With r2SCAN, we obtain for Al4InAsPSb3 [Cm] a lattice constant a of 14.01 Å, a unit-cell edge length b of 4.245 Å, a unit-cell parameter c of 10.42 Å, a mass density of 4.270 g/cc, an average nearest-neighbor distance of 2.537 Å and a β angle of the conventional unit cell of 119.4 degrees.
Calculations on Al2In3P2As3 [Imm2] with r2SCAN yield a lattice constant a of 4.128 Å, a unit-cell edge length b of 4.139 Å, a unit-cell parameter c of 29.29 Å, a mass density of 4.547 g/cc and an average nearest-neighbor distance of 2.512 Å.
Calculations on Bi2FeCaO6 [R3] with r2SCAN yield a lattice constant a of 5.683 Å, a unit-cell parameter c of 14.17 Å, a mass density of 7.666 g/cc and an average nearest-neighbor distance of 2.021 Å.
With r2SCAN, we obtain for Sc4Te3Se [Cmmm] (-2.4% uniaxial strain along [100]) a lattice constant a of 8.011 Å, a unit-cell edge length b of 11.62 Å, a unit-cell parameter c of 4.149 Å, a mass density of 5.517 g/cc, an average nearest-neighbor distance of 2.788 Å and a shortest center-to-vertex distance in the Sc coordination polyhedron of 2.675 Å.
With r2SCAN, we obtain for Al3Nb4 [I4/mmm] ((001)-plane biaxial strain: +1.5%) a lattice constant a of 3.482 Å, a unit-cell parameter c of 20.43 Å, a mass density of 6.066 g/cc, an average nearest-neighbor distance of 2.821 Å, a shortest center-to-vertex distance in the Nb coordination polyhedron of 2.798 Å and a maximum distance from Nb to its first-shell neighbors of 3.482 Å.
With HSE06+D3, we obtain for F [Cmce] (at 6 GPa) a lattice constant a of 4.573 Å, a unit-cell edge length b of 3.096 Å, a unit-cell parameter c of 6.276 Å, a mass density of 2.840 g/cc, an average nearest-neighbor distance of 1.386 Å and a shortest center-to-vertex distance in the F coordination polyhedron of 1.386 Å. Measurements on F2 (solid) at ambient pressure find a density of 1.9 g/cm³.
Calculations on TaCo6Ti5 [Cmmm] (at 10 GPa) with PBEsol yield a lattice constant a of 4.087 Å, a unit-cell edge length b of 12.28 Å, a unit-cell parameter c of 5.861 Å, a mass density of 8.740 g/cc, an average nearest-neighbor distance of 2.492 Å and a shortest center-to-vertex distance in the Ti coordination polyhedron of 2.483 Å.
Calculations on RhK2CsO2 [I4/mmm] ((001)-plane biaxial strain: +1%) with HSE06 yield a lattice constant a of 5.441 Å, a unit-cell parameter c of 9.865 Å, a mass density of 3.934 g/cc, an average nearest-neighbor distance of 2.376 Å, a shortest center-to-vertex distance in the Cs coordination polyhedron of 3.056 Å and a maximum distance from Cs to its first-shell neighbors of 3.056 Å.